First-principles data

We ran CCSD(T)//ωB97X-D3(BJ) on gaseous BF2(NH2) (name: aminodifluoroborane) and found that its vertical ionization energy is 11.56 eV.

When gaseous W(OH)2 (name: dihydroxotungsten) is calculated with r2SCAN-D4//ωB97X-D3(BJ) (remark: not checked against measurements; a ground state's spin is unsure), the vertical ionization energy is 6.63 eV, the adiabatic ionization energy is 6.60 eV and the adiabatic electron affinity is 0.53 eV.

We ran r2SCAN-D4//ωB97X-D3(BJ) on gaseous HfCl3(NEt2) (name: trichloro(diethylamido)hafnium) (remark: not checked against measurements) and found that its vertical ionization energy is 8.64 eV, its adiabatic ionization energy is 8.12 eV, its adiabatic electron affinity is 0.64 eV and its anion vertical detachment energy is 1.61 eV.

When gaseous Zr(SiH3)(OMe)3 (name: trimethoxo(silyl)zirconium) is calculated with r2SCAN-D4//ωB97X-D3(BJ) (remark: not checked against measurements), the vertical ionization energy is 8.12 eV, the adiabatic ionization energy is 7.48 eV, the adiabatic electron affinity is 0.19 eV and the anion vertical detachment energy is 1.05 eV.

We ran B2GP-PLYP-D3(BJ)//ωB97X-D3(BJ) on gaseous PH2Me (name: methylphosphine) and found that its vertical ionization energy is 9.57 eV.

When gaseous Cr(OH) (name: hydroxochromium) is calculated with CCSD(T)//ωB97X-D3(BJ) (remark: not checked against measurements), the vertical ionization energy is 7.65 eV, the adiabatic ionization energy is 7.55 eV, the vertical electron affinity is 0.79 eV, the adiabatic electron affinity is 0.81 eV and the anion vertical detachment energy is 0.85 eV.

We ran B2GP-PLYP-D3(BJ)//ωB97X-D3(BJ) on gaseous SeOBr (name: bromooxoselenium) (remark: not checked against measurements) and found that its vertical ionization energy is 9.26 eV, its adiabatic ionization energy is 9.22 eV and its vertical electron affinity is 1.87 eV.

When gaseous SiBr2 (name: dibromosilylene) is calculated with CCSD(T)//ωB97X-D3(BJ), the vertical ionization energy is 9.67 eV and the adiabatic ionization energy is 9.26 eV.

We ran B2GP-PLYP-D3(BJ)//ωB97X-D3(BJ) on gaseous C2H2 (name: acetylene) and found that its vertical ionization energy is 11.39 eV and its adiabatic ionization energy is 11.25 eV.

We ran B2GP-PLYP-D3(BJ)//ωB97X-D3(BJ) on gaseous RuCl4 (name: ruthenium tetrachloride) (remark: not checked against measurements; a ground state's spin is unsure) and found that its vertical ionization energy is 9.33 eV, its adiabatic ionization energy is 9.34 eV and its adiabatic electron affinity is 3.94 eV.

We ran ωB97M-V//ωB97X-D3(BJ) on gaseous CuH (name: copper monohydride) (remark: not checked against measurements) and found that its vertical ionization energy is 9.39 eV, its adiabatic ionization energy is 9.38 eV, its vertical electron affinity is 0.29 eV, its adiabatic electron affinity is 0.32 eV and its anion vertical detachment energy is 0.37 eV.

We ran B2GP-PLYP-D3(BJ)//ωB97X-D3(BJ) on gaseous CHFI2 (name: fluorodiiodomethane) and found that its vertical ionization energy is 9.36 eV.

When gaseous HfCl2(OH) (name: dichloro(hydroxo)hafnium) is calculated with ωB97M-V//ωB97X-D3(BJ) (remark: not checked against measurements), the vertical ionization energy is 7.58 eV, the adiabatic ionization energy is 7.33 eV, the vertical electron affinity is 0.93 eV, the adiabatic electron affinity is 1.05 eV and the anion vertical detachment energy is 1.35 eV.

When gaseous COF2 (name: carbonyl fluoride) is calculated with r2SCAN-D4//ωB97X-D3(BJ) (remark: this method's mean absolute error is over its lab check's limit), the vertical ionization energy is 13.24 eV.

We ran ωB97M-V//ωB97X-D3(BJ) on gaseous SeOCl (name: chlorooxoselenium) (remark: not checked against measurements) and found that its vertical ionization energy is 9.73 eV, its adiabatic ionization energy is 9.57 eV and its vertical electron affinity is 1.81 eV.

We ran PBE0-D3(BJ)//ωB97X-D3(BJ) on gaseous ZnH(OMe) (name: hydrido(methoxo)zinc) (remark: not checked against measurements) and found that its vertical ionization energy is 9.60 eV and its adiabatic ionization energy is 9.20 eV.